Calculated properties

At the r²SCAN level, CsPbScF6 [P312, #149] shows an average electron effective mass of 1.70 m_0.
According to r²SCAN, La2Ru3Zn [R-3m] has a theoretical VBM–CBM gap of 0.0 eV.
According to r²SCAN, SrRhCu [C2/m, #12] has a rhodium 4d occupation number per atom of 8.8, an EF-referenced center of mass of the occupied Rh 4d partial DOS of -1.79 eV, a copper 3d occupation number per atom of 9.8 and an EF-referenced center of mass of the occupied Cu 3d partial DOS of -2.78 eV.
At the r²SCAN level, MgPt6Sb [P4/mmm, #123] shows an average Bader volume of Mg of 5.0 Å^3, an average Bader volume of Pt of 17.8 Å^3 and an average Bader volume of Sb of 14.8 Å^3.